Calculated properties

cubic diamond (carbon), substitutional platinum dopant (PtC), charge -2, spin 1, about C3v symmetry, nucleus: C with 3 C at 1.47 to 1.50 Å and 1 Pt at 1.89 Å, 1.89 Å from the atom with the most spin, mean of 3 alike by DFT-HSE06 (remark: the ground state is unsure) => ¹³C isotropic hyperfine parameter a_iso 12.6 MHz, axial component b of the carbon-13 hyperfine tensor (A∥ = a + 2b) 13.4 MHz, spin density integrated over the atom's Voronoi cell 0.224 electrons, site-projected net spin of s character (PAW sphere) 0.008 electrons, integrated p spin density inside the atomic PAW sphere 0.143 electrons
4H-carborundum (space group P63mc, No. 186), platinum replacing silicon (PtSi), 4H polytype, charge -2, spin 1, on the hexagonal site of Si, about C3v symmetry, nucleus: C with 3 Si at 1.80 to 1.81 Å and 1 Pt at 2.13 Å, 2.13 Å from the atom with the most spin by r²SCAN on HSE06 geometries (remark: the ground state is unsure; in a test radical the isotropic part was over 25% off the all-electron value) => ¹³C isotropic hyperfine parameter a_iso -3.06 MHz, axial component b of the carbon-13 hyperfine tensor (A∥ = a + 2b) -0.66 MHz